We ran BLYP on a neutral Pt vacancy (next to 6 S) in a sheet of Pt4SeS7 (36-atom cell) (remark: doubtful) and found that its ionization energy is 5.86 eV.

We ran PBE on the (11-20) surface of Si2CGe (space group P3m1) (3.4 Å film) and found that its ionization energy is 4.89 eV.

We ran HSE06@PBE on the (10-11) face of Li2SnN2 (space group P-3m1, trigonal) (7.5 Å slab) and found that its ionization energy is 3.88 eV.

When a freestanding sheet of 1T-hafnium diselenide (number of layers: 2) is calculated with LDA, the ionization energy is 5.69 eV.

When the (10-10) surface of w-BN (space group P63mc) (11.0 Å film) is calculated with PBEsol, the ionization energy is 6.47 eV.

We ran HSE06@PBE on the (11-20) surface of ZnSiN2 (space group R-3m) (8.5 Å film) and found that its ionization energy is 6.23 eV.

We ran HSE06 on the (001) face of monoclinic zirconia (space group P21/c, monoclinic) (8.0 Å slab) (remark: doubtful: a label or description may not fit the structure that was computed) and found that its ionization energy is 8.17 eV.

We ran LDA on a freestanding sheet of boron phosphide (space group P-6m2, hexagonal) (number of layers: 2) (remark: doubtful) and found that its ionization energy is 5.38 eV.

We ran PBE on the (001) face of GeSiN2O (space group P21, monoclinic) (9.6 Å slab) and found that its ionization energy is 6.46 eV.

We ran PBE on the (11-20) face of TiSiC2 (space group P3m1, trigonal) (9.7 Å slab) and found that its ionization energy is 4.07 eV.

When the (10-10) face of h-magnesium oxide (15.1 Å slab) is calculated with PBEsol, the ionization energy is 5.26 eV. Experimentally, MgO (Fm-3m) has an ionisation energy of 6.7 eV (MIES).

When the (100) surface of Si3C2Ge (space group Imm2) (7.8 Å film) is calculated with PBEsol, the ionization energy is 5.16 eV.